First-principles data

Task: estimate the HSE06 result for Al₂Cu₄HfSr [P-6m2].
Answer: calculated E_gap 0.0 eV

Q: What does optB88-vdW give for CdMg₂O₄Zn [Pmmm]?
A: The calculated E_gap is 0.8 eV.